Computed values

Within r2SCAN+rVV10, Th3P4-type La₃Te₄ is found to have a principal EFG component Vzz at the La site of 3.89 ×10²¹ V/m², a La-site field-gradient asymmetry parameter of 0.00, an absolute value of the nuclear quadrupole coupling constant of lanthanum of 19.4 MHz, a maximum lanthanum nuclear quadrupole resonance (NQR) frequency of 4.15 MHz, a principal EFG component Vzz at the Te site of 3.09 ×10²¹ V/m² and a Te-site field-gradient asymmetry parameter of 0.00.
RhTa₂Se₆ (C2/m) was studied in r2SCAN+rVV10, where its principal EFG component Vzz at the Rh site equals 4.23 ×10²¹ V/m², its Rh-site field-gradient asymmetry parameter equals 0.62, its principal EFG component Vzz at the Ta site equals -17.9 ×10²¹ V/m², its Ta-site field-gradient asymmetry parameter equals 0.46, its absolute value of the nuclear quadrupole coupling constant of tantalum equals 1373 MHz and its maximum tantalum nuclear quadrupole resonance (NQR) frequency equals 288 MHz.
C18H15Br2Sb (Fdd2) was studied in r2SCAN+rVV10, where its principal EFG component Vzz at the Sb site equals 37.1 ×10²¹ V/m², its Sb-site field-gradient asymmetry parameter equals 0.10, its absolute value of the nuclear quadrupole coupling constant of antimony equals 487 MHz, its maximum antimony nuclear quadrupole resonance (NQR) frequency equals 146 MHz, its principal EFG component Vzz at the Br site equals 35.3 ×10²¹ V/m² and its Br-site field-gradient asymmetry parameter equals 0.02.
ZrSc₃Sb₄ (Cmmm) was studied in r2SCAN+rVV10, where its principal EFG component Vzz at the Zr site equals 0.82 ×10²¹ V/m², its Zr-site field-gradient asymmetry parameter equals 0.21, its absolute value of the nuclear quadrupole coupling constant of zirconium equals 3.49 MHz and its maximum zirconium nuclear quadrupole resonance (NQR) frequency equals 1.04 MHz.